formula & space group & method & Drude plasma frequency [eV] & vF,rms [×10⁵ m/s] & figure of merit ρ0λ [×10⁻¹⁶ Ω m²] & minimum plasma frequency [eV] & largest principal plasma frequency [eV] & resistivity–mean free path product along the best axis [×10⁻¹⁶ Ω m²] \\
\hline
Sc4MgSb5 & Immm & r2SCAN+rVV10 & 2.57 & 4.82 & 40.1 & 1.94 & 3.12 & 27.3 \\
Mg4TiRh5 & P4/mmm & DFT-r2SCAN & 5.23 & 6.29 & 11.6 & 4.73 & 5.47 & 10.7 \\
NbVMoRu & P4mm & DFT-r2SCAN & 4.24 & 5.09 & 15.3 & 3.93 & 4.38 & 15.0 \\
SrIrPdGa2 & P4/nmm & DFT-r2SCAN & 4.32 & 5.27 & 14.6 & 3.56 & 4.65 & 12.4 \\